According to HSE06 ΔSCF on r2SCAN+rVV10 geometries, a C atom (bonded to O and Ru; one of 2 alike) of intact adsorbed RuCpEt(CO)2 on amorphous Al2O3 bearing 7.2 OH groups per square nanometer (0.90 nm⁻² coverage) (remark: not checked against measurements; one small patch, and a learned potential made the glass; the surface is metastable, as it has a lower form) has a core-level C 1s binding-energy shift (relative to C bonded to O and Ru in gaseous RuCpEt(CO)2) of -0.05 eV.

At the PBEsol ΔSCF on r2SCAN+rVV10 geometries level, a C atom (in a molecule with no bond to the surface; bonded to H, N and C; one of 2 alike) of intact adsorbed pyridine on SiO2(101) (α-cristobalite, OSiMe3: 2.4 nm⁻², OH: 2.4 nm⁻²) (0.61 nm⁻² coverage) (remark: not checked against measurements; one of several forms of this termination) shows a core-level C 1s binding-energy shift (relative to C bonded to H, N and C in gaseous pyridine) of -0.48 eV.

At the r2SCAN ΔSCF on r2SCAN+rVV10 geometries level, a C atom (in C5H8O2; bonded to H and 2 C) of reacted acetylacetone (enol) (inserted into a surface Si-Si bond) on Si(100)-(2×1) with one NH2 and one H coadsorbed on each dimer in a non-alternating arrangement along the row (0.85 nm⁻² coverage) (remark: not checked against measurements; other products may be lower) shows a core-level C 1s binding-energy shift (relative to C bonded to H and 2 C in gaseous Hacac) of -1.94 eV, an initial-state part of the C 1s shift (relative to C bonded to H and 2 C in gaseous Hacac) of -0.20 eV and a final-state (screening) part of the C 1s shift (relative to C bonded to H and 2 C in gaseous Hacac) of -1.74 eV.

At the RPBE ΔSCF on r2SCAN+rVV10 geometries level, a C atom (bonded to O and 2 C, and to Ni of the surface) of intact adsorbed acetone on clean NiAl(110) (1.08 nm⁻² coverage) (remark: not checked against measurements) shows a core-level C 1s binding-energy shift (relative to C bonded to O and 2 C in gaseous acetone, after adding the adsorbate-free surface's work function) of -4.02 eV.

According to PBEsol ΔSCF on r2SCAN+rVV10 geometries, a C atom (bonded to 3 H and N; one of 6 alike) of intact adsorbed SiH(NMe2)3 on pristine ruthenium (0001) substrate (0.99 nm⁻² coverage) (remark: not checked against measurements; at best metastable, as a reacted form is lower) has a core-level C 1s binding-energy shift (relative to C bonded to 3 H and N in gaseous SiH(NMe2)3, after adding the adsorbate-free surface's work function) of -0.20 eV.

According to r2SCAN ΔSCF on r2SCAN+rVV10 geometries, a C atom (in C4F3; bonded to F and 2 C, and to Ru of the surface) of reacted hexafluorobutadiene (split into 3 × F (on Al and Ru) and C4F3 (on Al and Ru)) on clean RuAl(110) (1.00 nm⁻² coverage) (remark: not checked against measurements; other products may be lower) has a core-level C 1s binding-energy shift (relative to C bonded to 2 C and F in gaseous C4F6, after adding the adsorbate-free surface's work function) of -3.06 eV, an initial-state part of the C 1s shift (relative to C bonded to 2 C and F in gaseous C4F6, after adding the adsorbate-free surface's work function) of 0.42 eV and a final-state (screening) part of the C 1s shift (relative to C bonded to 2 C and F in gaseous C4F6, after adding the adsorbate-free surface's work function) of -3.48 eV.

At the r2SCAN ΔSCF on r2SCAN+rVV10 geometries level, a C atom (bonded to 3 H and Al; one of 2 alike) of intact adsorbed AlMe2Cl on NH2- and NH-covered beta-phase Si3N4(0001) (6.0 and 6.0 per nm², respectively) (0.67 nm⁻² coverage) (remark: not checked against measurements) shows a core-level C 1s binding-energy shift (relative to C bonded to 3 H and Al in gaseous AlMe2Cl) of -2.72 eV, an initial-state part of the C 1s shift (relative to C bonded to 3 H and Al in gaseous AlMe2Cl) of -1.81 eV and a final-state (screening) part of the C 1s shift (relative to C bonded to 3 H and Al in gaseous AlMe2Cl) of -0.91 eV.

According to r2SCAN ΔSCF on r2SCAN+rVV10 geometries, a C atom (bonded to 2 H, C and Al; C-C 1.54 Å, C-Al 1.98 Å) of intact adsorbed AlEt3 on hydroxylated m-HfO2(-111) with terminal and bridging OH coverages of 2.3 and 2.3 nm⁻² (0.76 nm⁻² coverage) (remark: not checked against measurements; a bond of the surface opens) has a core-level C 1s binding-energy shift (relative to C bonded to 2 H, C and Al in gaseous AlEt3) of -1.36 eV, an initial-state part of the C 1s shift (relative to C bonded to 2 H, C and Al in gaseous AlEt3) of -0.41 eV and a final-state (screening) part of the C 1s shift (relative to C bonded to 2 H, C and Al in gaseous AlEt3) of -0.95 eV.

At the PBEsol ΔSCF on r2SCAN+rVV10 geometries level, a C atom (bonded to 3 F and C) of intact adsorbed CF3COOH on Ir(111), with a quarter layer of O in fcc hollows (2×2) (coverage 0.98 per nm²) (remark: not checked against measurements; at best metastable, as a reacted form is lower; a bond of the surface opens) shows a core-level C 1s binding-energy shift (relative to C bonded to 3 F and C in gaseous CF3COOH, after adding the adsorbate-free surface's work function) of -2.21 eV.

At the RPBE ΔSCF on r2SCAN+rVV10 geometries level, a C atom (in C2H6Al; bonded to 3 H and Al) of reacted AlMe3 (split into C2H6Al (on Ni and Si) and CH3 (on Si)) on pristine (010) facet of Pnma NiSi (smallest lattice constant b) (0.89 nm⁻² coverage) (remark: not checked against measurements; the thin slab distorts; the surface is metastable, as it has a lower form; other products may be lower) shows a core-level C 1s binding-energy shift (relative to C bonded to 3 H and Al in gaseous AlMe3, after adding the adsorbate-free surface's work function) of -1.55 eV.

At the RPBE ΔSCF on r2SCAN+rVV10 geometries level, a C atom (in C4H10Ga; bonded to 3 H and C; C-C 1.52 Å) of reacted GaEt3 (split into C4H10Ga (on Mo) and C2H5 (on Mo)) on pristine molybdenum (110) substrate (0.89 nm⁻² coverage) (remark: not checked against measurements; other products may be lower) shows a core-level C 1s binding-energy shift (relative to C bonded to 3 H and C in gaseous GaEt3, after adding the adsorbate-free surface's work function) of -1.16 eV.

At the HSE06 ΔSCF on r2SCAN+rVV10 geometries level, a C atom (in C6H18HfN3; bonded to 3 H and N; one of 6 alike) of the adsorbed product of the step Hf(NMe2)4 → Hf(NMe2)3* + NMe2* on clean rutile TiO2(110) surface (0.87 nm⁻² coverage) (remark: not checked against measurements; the product may have lower forms) shows a core-level C 1s binding-energy shift (relative to C bonded to 3 H and N in gaseous Hf(NMe2)4) of -0.09 eV.

According to HSE06 ΔSCF on r2SCAN+rVV10 geometries, a C atom (in C7H7O; bonded to H and 2 C; one of 5 alike) of reacted benzaldehyde (turned into C7H7O (with H from the slab, on Si)) on H-terminated Si0.5Ge0.5(100)-(2×1) (one H per dimer atom) (0.82 nm⁻² coverage) (remark: not checked against measurements; one random arrangement of the alloy; other products may be lower) has a core-level C 1s binding-energy shift (relative to C bonded to H and 2 C in gaseous benzaldehyde, 1.38 and 1.39 Å from its heavy neighbours) of -1.52 eV.

At the r2SCAN ΔSCF level, a complex of a C dopant on a N site and an O dopant on a N site in wurtzite AlN (charge 0, atom: C with 4 Al at 1.88 to 1.90 Å, part of the defect) (remark: such values missed their lab check) shows a core-level C 1s binding-energy shift (relative to C on N's site at charge -1) of 0.64 eV, an initial-state part of the C 1s shift (relative to C on N's site at charge -1) of 0.64 eV and a final-state (screening) part of the C 1s shift (relative to C on N's site at charge -1) of 0.00 eV.

According to RPBE ΔSCF on r2SCAN+rVV10 geometries, a C atom (in C2H6N; bonded to 3 H and N; one of 2 alike) of the adsorbed product of the step Hf(NMe2)4 → Hf(NMe2)3* + NMe2* on pristine aluminum (111) substrate (0.91 nm⁻² coverage) (remark: not checked against measurements; the product may have lower forms) has a core-level C 1s binding-energy shift (relative to C bonded to 3 H and N in gaseous Hf(NMe2)4, after adding the adsorbate-free surface's work function) of -1.35 eV.

According to r2SCAN ΔSCF on r2SCAN+rVV10 geometries, a C atom (bonded to 3 H and Al; one of 2 alike) of intact adsorbed AlMe2(OiPr) on amorphous InGaZnO4 bearing 6.9 OH groups per square nanometer (0.86 nm⁻² coverage) (remark: not checked against measurements; one small patch, and a learned potential made the glass; the surface is metastable, as it has a lower form; a bond of the surface opens) has a core-level C 1s binding-energy shift (relative to C bonded to 3 H and Al in gaseous AlMe2(OiPr)) of -1.48 eV, an initial-state part of the C 1s shift (relative to C bonded to 3 H and Al in gaseous AlMe2(OiPr)) of -0.52 eV and a final-state (screening) part of the C 1s shift (relative to C bonded to 3 H and Al in gaseous AlMe2(OiPr)) of -0.96 eV.